Calculated properties

crystal & symmetry & case & functional & remark & result \\
\hline
rhombohedral NaK$_{4}$At$_{5}$(11$\bar{2}$0) surface & No. 166 & 10.0 Å thick & mBEEF & - & ionization potential 5.65 eV \\
orthorhombic Zn$_{2}$Hg$_{3}$Te$_{5}$ & No. 22 & - & BEEF-vdW & - & calculated gap between the highest occupied and lowest unoccupied levels 0.000 eV \\
hexagonal Co$_{3}$RuNb$_{2}$ & No. 194 & - & GGA-PBEsol & - & compression modulus 264 GPa \\
tetragonal Ru$_{2}$GeSn & No. 123 & neutral ruthenium vacancy, 32 atoms/cell & r2SCAN+SOC & - & D(E) averaged from about 0.4 eV below to about 0.4 eV above E$_{F}$ 0.321 states/eV per atom \\
La3BiO6 & R-3 & P substituting for O (site 2 of 2), 1 in 24 & r2SCAN+D3(BJ) & doubtful: it includes the strain energy of another functional's geometry & energy of substitution 4.97 eV \\
tetragonal AlGaAu$_{2}$Ca(100) surface & No. 129 & 8.6 Å thick & rev-vdW-DF2 & - & E$_{vac}$ − E$_{F}$ 4.20 eV \\
A15 trivanadium silicide & No. 223 & - & r²SCAN & - & D(E) averaged from about 0.4 eV below to about 0.4 eV above E$_{F}$ 1.186 states/eV per atom \\
orthorhombic AlRu$_{3}$Sc$_{2}$(100) surface & No. 65 & 8.7 Å thick & GGA-PBEsol & - & surface formation energy 2.21 J/m^2 \\
orthorhombic SnBiO$_{2}$Br & No. 42 & - & r²SCAN & - & directionally averaged hole effective mass (harmonic mean) 1.539 m_e \\
tetragonal AuPd$_{2}$Zr(100) surface & No. 139 & 8.1 Å thick & HSE & - & D(E) averaged from about 0.2 eV below to about 0.2 eV above E$_{F}$ 0.571 states/eV per atom \\
tetragonal Au$_{2}$Pd$_{2}$V & No. 139 & - & r²SCAN & - & D(E) averaged from about 0.4 eV below to about 0.4 eV above E$_{F}$ 0.754 states/eV per atom \\
BaAl2S4 & P4/nbm & (100) surface, 7.7 Å film & GGA-PBEsol & - & ionization potential 6.32 eV \\
Na5LaW4O16 & I41/a & - & HSE & - & calculated maximum gap around the Fermi energy 6.475 eV; calculated gap between the highest occupied and lowest unoccupied levels 6.475 eV \\
trigonal RuNb$_{2}$(10$\bar{1}$0) surface & No. 164 & 3.9 Å thick & LDA & - & D(E) averaged from about 0.2 eV below to about 0.2 eV above E$_{F}$ 1.351 states/eV per atom \\
monoclinic AgYS$_{2}$(100) surface & No. 5 & 6.6 Å thick & PET-OMAD-S+D3(BJ) (machine-learned potential) & - & surface formation energy 0.92 J/m^2 \\
orthorhombic Ag$_{2}$YLaO$_{2}$ & No. 74 & - & SevenNet-l3i5 (machine-learned potential) & - & E$_{f}$ -1.91 eV/atom \\
monoclinic AlB$_{3}$PAs$_{3}$ & No. 6 & neutral arsenic vacancy (site 2 of 3), 32 atoms/cell & GFN1-xTB (tight binding) & - & D(E) averaged from about 0.4 eV below to about 0.4 eV above E$_{F}$ 0.125 states/eV per atom \\
orthorhombic GaIn$_{2}$Mg$_{3}$ & No. 65 & - & r2SCAN+SOC & doubtful: it includes the strain energy of another functional's geometry & E$_{f}$ -0.12 eV/atom \\
cubic Mg$_{3}$Ba(110) surface & No. 225 & 11.0 Å thick & LDA & - & E$_{vac}$ − E$_{F}$ 2.67 eV \\
Ta2TiO6 & C2/m & - & r²SCAN & - & unit-cell edge length a 9.080 Å; unit cell dimension b 6.767 Å; c 7.392 Å; lattice angle β of the conventional cell 113.9 deg \\
PdRh & - & (11$\bar{2}$0)-oriented film, ca. 10 Å thick, outermost palladium exchanged for gold & N12 & - & E$_{vac}$ − E$_{F}$ 4.68 eV \\
monoclinic Mo$_{2}$TiZrC$_{4}$(010) surface & No. 12 & 7.7 Å thick & SevenNet-l3i5 (machine-learned potential) & - & surface formation energy 2.62 J/m^2 \\
tetragonal Zr$_{4}$HfC$_{4}$ & No. 87 & neutral zirconium vacancy, 36 atoms/cell & MS-PBEl & - & D(E) averaged from about 0.4 eV below to about 0.4 eV above E$_{F}$ 0.292 states/eV per atom \\
lithium metaplumbate & - & (010)-oriented film, ~14 Å thick & r²SCAN & - & ionization potential 5.61 eV \\
monoclinic Sn$_{2}$GeSSe$_{5}$ & No. 8 & - & LDA & - & calculated bandgap energy 0.17 eV \\
tetragonal Au$_{3}$BaGe(100) surface & No. 107 & 4.7 Å thick & AM05 & - & D(E) averaged from about 0.2 eV below to about 0.2 eV above E$_{F}$ 0.533 states/eV per atom \\
orthorhombic V$_{2}$TiHfO$_{8}$(010) surface & No. 65 & 9.9 Å thick & r2SCAN+rVV10 & - & calculated bandgap energy 0.00 eV \\
monoclinic PdNi$_{5}$Co$_{2}$ & No. 6 & - & EAM (force field) & - & modulus of rigidity (Hill average) 68.31 GPa; Hill-averaged Young's modulus 181.1 GPa; highest Γ-point phonon frequency of the simulation cell 309.5 1/cm; ΔE$_{mix}$ vs. R$\bar{3}$m CoNi$_{3}$ and R$\bar{3}$m CoPd$_{3}$ 31.52 meV atom⁻¹; polycrystalline Poisson's ratio ν (Hill average) 0.326; isotropic aggregate V$_{P}$ 5.330 km/s \\
TiPdNi4 & F-43m & Fe substituting for Pd, 1 in 4 & HSE12s & doubtful: the cell isn't fully relaxed & D(E) averaged from about 0.4 eV below to about 0.4 eV above E$_{F}$ 0.450 states/eV per atom; spin polarisation near the Fermi level -29.24 %; total spin moment per cell 11.13 μB; largest local spin magnetic moment μ$_{spin}$ 3.810 μB \\
trigonal HgCd$_{2}$SSe$_{2}$(11$\bar{2}$0) surface & No. 156 & 8.5 Å thick & r2SCAN+SOC & - & ionization potential 5.85 eV \\
Mo$_{3}$Ti & - & (010)-oriented film, roughly 9 Å in thickness, a {110} face of the cubic parent, outermost titanium substituted with aluminum & GGA-PBEsol & - & D(E) averaged from about 0.2 eV below to about 0.2 eV above E$_{F}$ 0.743 states/eV per atom \\
rhombohedral PbPdF$_{6}$ & No. 166 & - & HSE12s & - & calculated direct band gap 4.391 eV \\